Computed values

Formula	Space group	System	Theory	Remark	Result
amorphous HfO2 with 6.7 OH per nm², then with OH replaced by Br at 1.7 per nm²	-	recoil ejection of HfBr from the surface, 16.45 eV kick of the HfBr group as a whole away from the surface along its normal, attached through 5 Hf-O bonds, Hf 2.58 Å below the topmost atom, 1.19 nm² cell at 0 K, one trajectory, fragment = kicked atoms with any co-departing ligands, minus dropped ones	r²SCAN molecular dynamics	may be off, as the trajectory didn't conserve energy well; a learned potential made the glass	surface-ward force on the departing fragment at 172.28 fs 2.38 eV/Å; surface-ward force on the departing fragment at 223.28 fs -1.01 eV/Å; surface-ward force on the departing fragment at 271.28 fs 0.66 eV/Å; surface-ward force on the departing fragment at 323.1 fs 1.94 eV/Å
α-gallium nitride	-	substitutional antimony impurity at the gallium site (Sb(Ga)), +1 charge state with 1 unpaired spin, without phonon-carrier scattering, isotropic average	PBEsol (partly with r²SCAN force constants) + T-matrix and Boltzmann transport	the same calculation in r2SCAN missed its lab check on dopants that give free carriers; the defect's scattering is probably a little low; leaves out scattering by the defect's spin or reorientation	critical defect concentration for a 10% drop in κL at 300 K 2e+18 cm⁻³; critical defect concentration for a 50% drop in κL at 300 K 4.3e+19 cm⁻³
a free-standing (010) film of 6 cation layers cut from polar orthorhombic (Pca21) Hf0.5Zr0.5O2	-	polar axis c, Hf and Zr in alternate planes, at -1.5% biaxial strain, bare	one-shot HSE06 on r²SCAN+rVV10 orbitals and geometries	not checked against measurements; it may have no barrier to the lower form; only metastable	surface formation energy (mean of both faces, relative to the equally strained crystal) 1.90 J m⁻²; E − E_bulk(monoclinic P21/c, unstrained) 596.5 meV per cation
a-InZnO (In:Zn = 2:1)	-	O atom (of a hydroxyl; neighbours In at 2.21 Å (which has 6 O), In at 2.27 Å (5 O); H at 0.970 Å; 0.97 Å from the defect) at interstitial H (charge -1; as a hydroxyl; nearest metals Zn at 2.3 Å, In at 2.5 Å, In at 2.7 Å, In at 2.8 Å and In at 2.9 Å)	r²SCAN	such values missed their lab check; a learned potential made the glass; it may ionize in a larger cell; metals trap two of the electrons, and in HSE06 such forms are almost never as stable as charge +1	nuclear quadrupole coupling constant C_Q of ¹⁷O -6.13 MHz; ηQ 0.65
hexagonal lanthanum oxide	P-3m1, No. 164	aluminum–hafnium defect pair (Al(La)–Hf(La)), charge -1, C1 symmetry, local vibrational mode: the 4th highest of 4 found about its light atoms, mainly a stretch of O-Al	r²SCAN	its lab check passed, but had no case like this	harmonic wavenumber shift Δν for ¹⁸O-for-¹⁶O substitution at one oxygen atom 1.83 Å from the defect's aluminum -15.4 cm^-1
Ru(CH2CHCHCH2)(CO)3 on CO-precovered Ru(0001) (7.5 CO/nm²)	-	A = 1.59 nm²	optB88-vdW//rev-vdW-DF2	the same calculation in rev-vdW-DF2 missed its lab check on clean surfaces	binding energy to the surface (negative if bound) -2.84 eV
corundum (alumina)	-	carbon–zinc defect pair (C(O)–Zn(Al)), charge +1, atom: C with 2 O at 1.56 to 1.57 Å, 1 Zn at 2.01 Å and 2 Al at 2.02 to 2.16 Å, part of the defect	r²SCAN	-	ground-state partial charge on carbon from Bader analysis -0.40 e
elementary step ZrHBr3(ads) + H(ads) → ZrBr3(ads) + H2(ads) on D023-ZrAl3(110) (Al termination)	-	-	harmonic transition-state theory on optB88-vdW//rev-vdW-DF2	the same calculation in rev-vdW-DF2 missed its lab check on barriers; only an estimate, as no saddle converged	log10 of the forward rate constant in site⁻¹ s⁻¹ at 200 °C and unit coverages -3.3; log10 of the forward rate constant in site⁻¹ s⁻¹ at 300 °C and unit coverages -0.4; log10 of the forward rate constant in site⁻¹ s⁻¹ at 400 °C and unit coverages 1.6; log10 of the reverse reaction rate per site in s⁻¹ at unit coverages and 300 °C 4.9
2H-molybdenum ditelluride	-	substitutional calcium impurity at the molybdenum site (Ca(Mo))	r²SCAN+rVV10	-	Q_Bader(Ca), q = -2 1.27 e
single Au adatom at a densely packed step edge of Ir(100)	-	-	transition-state theory on r²SCAN+rVV10	this method missed its lab check on barriers	k_terrace per path for hopping (T = 25 °C) 170 s⁻¹; k_terrace per path for hopping (T = 100 °C) 17000 s⁻¹; k_terrace per path for hopping (T = 250 °C) 3.5e+06 s⁻¹; k_terrace per path for hopping (T = 400 °C) 6.5e+07 s⁻¹
amorphous In-Ga-Zn oxide (In:Ga:Zn = 1:3:2)	-	Zn atom (bonded to 4 O; 3.20 Å from the defect) at an O vacancy (charge +2; the missing O was bonded to 2 In and 1 Ga; nearest metals In at 2.2 Å, Ga at 2.8 Å, In at 3.0 Å, Zn at 3.2 Å and Ga at 3.3 Å)	r²SCAN	not checked against measurements; a learned potential made the glass; without the cell's charged background, about 0.2 eV higher per unit of positive charge; with the core hole its sign may differ	Zn 1s BE shift (initial state only) vs. mean Zn BE of the defect-free film 0.12 eV; initial-state Zn 1s core-level shift (CLS) from the same atom's binding energy in the pristine structure 0.15 eV
AlN (space group P63mc) doped with 1.3×10²¹ cm⁻³ Ge (2.78% of the Al sublattice)	-	periodic dopants in the neutral charge state, lattice vectors of the r2SCAN-relaxed undoped host, spin-orbit effects omitted	TASK on r²SCAN geometries	not checked against measurements	calculated average majority-spin in-gap impurity band energy relative to the VBM 4.20 eV; calculated lower edge of the majority-spin in-gap impurity band relative to the VBM 4.04 eV; calculated in-gap IB maximum, E_max − Ev (majority spin) 4.28 eV; fractional occupation of the majority-spin impurity band in the band gap 100 %; Ge character of the majority-spin in-gap impurity band 36 %; degree of localisation of the majority-spin in-gap impurity band on the atoms neighbouring Ge 51 %
hexagonal palladium silicide (Pd2Si)	P-62m, No. 189	substitutional ruthenium impurity at the silicon site (Ru(Si)), lowest of the nonequivalent sites, elemental-reference or zero-vacancy-energy bounds for the rich limits, equilibrium with other compounds disregarded	RPBE on r²SCAN geometries	not checked against measurements	solution energy of Ru under Pd-rich conditions, relative to bulk Ru 1.27 eV; solution energy of Ru under Si-rich conditions, relative to bulk Ru 3.26 eV
antiparallel bilayer of CdI2-type ZnI2 in AbC CbA stacking	-	site letters run upward through the stack, cations lowercase and anions uppercase	r²SCAN+rVV10	not checked against measurements	relative stacking energy (AbC AcB set to zero) 67.63 meV per unit cell; vertical distance between the nearest atomic planes of adjacent layers 4.247 Å
the gas-phase silylation Cu(iPr-amd) + SiH2Cl2 → Cu(SiHCl2) + HiPr-amd	-	HiPr-amd: N,N'-diisopropylacetamidine, iPr-amd: N,N'-diisopropylacetamidinate	ωB97M-V//ωB97X-D3(BJ)	not checked against measurements; the saddle lies below the separated products	enthalpic barrier at 298 K from infinitely separated reactants along the singlet reaction path -22.0 kJ/mol
amorphous oxide with a metal composition of In:Ga:Zn = 1:1:4	-	Zn atom (bonded to 4 O; to 5 O without the defect; 2.41 Å from the defect) at interstitial H (charge +1; as a hydroxyl; nearest metals Zn at 2.4 Å, Zn at 2.5 Å, Zn at 2.5 Å, Zn at 2.7 Å and In at 3.2 Å)	r²SCAN	not checked against measurements; a learned potential made the glass; without the cell's charged background, about 0.2 eV higher per unit of positive charge; with the core hole its sign may differ	Zn 1s BE shift (initial state only) vs. mean Zn BE of the defect-free film 0.32 eV; initial-state Zn 1s core-level shift (CLS) from the same atom's binding energy in the pristine structure 0.31 eV